formula & symmetry & system & method & remark & result & measured \\
\hline
PdNiF6 & R-3 & (10-10) surface, 7.1 Å film & DFT (r2SCAN) & - & largest local magnetic moment (spin contribution) 1.738 μB & - \\
RhPt2Zn & - & (100) film, about 8 Å thick ({110} on the underlying tetragonal axes) & DFT (r2SCAN) & - & magnetization M 0.14 Bohr magnetons per atom & - \\
NbRh & P2/m & - & PET-OMAD-S (machine-learned potential) & - & formation energy -0.41 eV/atom & - \\
rhombohedral Ba₄N₂HBr & R-3m & - & hybrid DFT (HSE06) & - & lattice constant a 4.070 angstrom; lattice constant c 44.45 angstrom & - \\
orthorhombic BiCuSF₂ & Cmcm & (100) surface, d_slab = 5.8 Å & HSEsol & - & calculated lowest direct band-gap energy E_dir 3.381 eV & - \\
monoclinic W₃TaS₅Se₃ & Cm & neutral S vacancy (site 5 of 5), 24-atom cell, chemical potentials of the pure elements & PET-OMat-S (machine-learned potential) & doubtful: it includes the strain energy of another functional's geometry & formation energy E_f 3.24 eV & - \\
orthorhombic GaInP₂ & Pmc2₁ & (010) surface, d_slab = 13.9 Å & BLYP+D3(BJ) & - & calculated lowest direct band-gap energy E_dir 1.193 eV & bulk Ga0.5In0.5P (alloy, F-43m): band gap = 1.98 eV \\
tetragonal Al₄CuNiCo₂ & P4/mmm & neutral Ni on the Cu site, cell size N_atoms = 32 & DFT (r2SCAN) & - & electronic density of states near the Fermi level (within about 0.4 eV) 0.326 states/eV per atom; spin polarization around the Fermi energy -5.50 %; total magnetization of the cell 7.748 μB; largest local magnetic moment (spin contribution) 0.972 μB & - \\
monoclinic Cu₃W₂Mo₂YO₁₂ & C2/m & - & DFT (PBEsol) & - & magnetization M 0.03 Bohr magnetons per atom & - \\
orthorhombic Zn₃IrHf₄ & Pmmm & neutral Ir on the Hf site (next to 8 Zn), 32-atom cell, chemical potentials of the pure elements & DFT (PBEsol) & - & formation energy E_f 0.75 eV & - \\
monoclinic NiPdPtFe₉ & Pm & neutral Fe vacancy (next to 8 Fe, 2 Ni, 1 Pd and 1 Pt), 24-atom cell, chemical potentials of the pure elements & DFT (r2SCAN) & doubtful: it includes the strain energy of another functional's geometry & formation energy E_f 1.32 eV & - \\
tetragonal Zn₃Rh₄Sb & I4/mmm & - & DFT (r2SCAN) & - & lattice constant a 4.323 angstrom; lattice constant c 12.08 angstrom & - \\
monoclinic InAuCuIrSc₄ & P2/m & - & hybrid DFT (HSE06) & - & average volume per atom 19.0 Å3/atom & - \\
monoclinic AuPd₆Sb₂ & C2/m & neutral Au vacancy, 36-atom cell, chemical potentials of the pure elements & BEEF-vdW & doubtful: it includes the strain energy of another functional's geometry & formation energy E_f -0.32 eV & - \\
La5Zn4Al & P4/mmm & - & DFT (PBEsol) & - & B_0 52 GPa & - \\
tetragonal Al₅AuRu₄ & P4/mmm & (110) surface, d_slab = 8.6 Å & MS-B86bl & - & electronic density of states near the Fermi level (within about 0.2 eV) 0.611 states/eV per atom & - \\